Simulation summary

Calculations on Ba2Mo3RuP4 [P42/mcm] with PBE yield a formation energy of -0.7 eV atom⁻¹.

With PBE, we obtain for Al₈Cu₄Ni₃ [Pm3̄m, cubic] a formation energy of -0.4 eV atom⁻¹.

With r2SCAN+D4, we obtain for Cl₅SiY [C2/m, monoclinic] a formation energy of -1.8 eV atom⁻¹.

Calculations on ZrCo2Si2 [I4/mmm] with r2SCAN yield a formation energy of -0.7 eV atom⁻¹.

With PBE, we obtain for BaLaBi [I4/mmm] a formation energy of -0.8 eV atom⁻¹.

With r2SCAN, we obtain for Ga₄Pd [Im3̄m, cubic] a formation energy of -0.1 eV atom⁻¹.

With r2SCAN, we obtain for GaLiO₄Zn₂ [Cmc2₁, orthorhombic] a formation energy of -1.9 eV atom⁻¹.

With r2SCAN, we obtain for B₂C₂La [P4/mbm, tetragonal] a formation energy of -0.5 eV atom⁻¹.